Computed values

interstitial H near the interface of SiO2 on relaxed Si0.25Ge0.75(001), 1.5 Å from interface 2 in a-SiO₂, bonded to 1 O for q = +1 and to 1 Si for q = -1 | HSE06 (remark: one site in one model; the H stays a proton, with its electrons on the stack's own atoms; its depth differs with its charge; this method missed its lab check; includes rebonding) | E_T,vert(0→-1) − E_V(Si₀.₂₅Ge₀.₇₅) 0.93 eV | energy gained by relaxing the defect in charge state -1 from the geometry of charge state 0 0.32 eV | mass-weighted structural difference between the equilibrium geometries in charge states 0 and -1 11.8 amu^½ Å